First-principles data

formula  system  theory  remark  sum of the two in-plane components of the infrared intensity per cell [km/mol]
hydroxylated (101) face of α-cristobalite SiO$_{2}$ with 4.9 OH nm⁻² present as single silanols  band of the bend of OH bonded to Si (mixed with the Si-O stretch of OH bonded to Si; motion of the slab's own bonds; the lower in wavenumber of 2 such; 4 modes per cell) at the reacting site after the step O-H* + MoOCl4 → O-MoOCl3* + HCl, cell covering 1.6 square nanometres  PBEsol  not checked against measurements; the product may have lower forms; rough, from few k-points  490